rearranged OH-terminated amorphous InGaZnO₄ with 1.7 OH/nm² replaced by Br (lateral cell area of 1.16 nm²) was studied in r2SCAN+rVV10 (remark: from a provisional projection; one patch of a glass that a learned potential made), where its pre-modification mean ICOHP of the back bonds to O that survive, at surface In that becomes bonded to 1 added Br equals -3.20 eV and its ICOHP_avg,after of retained In–O back bonds for surface In coordinated by 1 added Br equals -3.12 eV.